Computed values

Sc4AuZnGa2 (space group R-3m), neutral point defect Sc_Au, cell size N_atoms = 32 by PBEsol => average DOS within approximately ±0.4 eV of the Fermi level 0.881 states/eV per atom
MgScPt (space group P31m), point defect In_Mg, site fraction 1/9 by vdW-DF3-opt1 => average DOS within approximately ±0.4 eV of the Fermi level 0.758 states/eV per atom
CaPtGa5 (space group P4/mmm) by r2SCAN => average DOS within approximately ±0.4 eV of the Fermi level 0.280 states/eV per atom
Ti2Ru3Ga (space group P-3m1), neutral point defect Ti_Ru (next to 1 Ga, 6 Ru and 7 Ti), cell size N_atoms = 36 by r2SCAN => average DOS within approximately ±0.4 eV of the Fermi level 0.490 states/eV per atom
NbAuAl (space group I4mm) by PBEsol => average DOS within approximately ±0.4 eV of the Fermi level 0.495 states/eV per atom
ZrTiSe2Te2, As substituting for Te (site 4 of 4) in a sheet, 1 in 12 by AM05 => average DOS within approximately ±0.4 eV of the Fermi level 0.302 states/eV per atom
CuCoTiSe4 (space group Imma) by PBEsol => average DOS within approximately ±0.4 eV of the Fermi level 0.550 states/eV per atom
6H-BaRuO3 (space group P6_3/mmc) by optB88-vdW => average DOS within approximately ±0.4 eV of the Fermi level 0.672 states/eV per atom